{"compound": "hydroxylated α-cristobalite SiO2(101) with 4.9 single silanols per nm²", "system": "reaction O-SiH(NMe2)2* + O3 → O-Si(NMe2)2(OOOH)* (oxidant's insertion; following O-H* + SiH(NMe2)3 → O-SiH(NMe2)2* + HNMe2; the grafted Si is bonded to one O of the surface), slab model with a 1.63 nm² lateral cell", "method": "r2SCAN+rVV10", "length of the newly formed Si-O bond in the product [Å]": 1.68, "length of the newly formed H-O bond in the product [Å]": 0.99}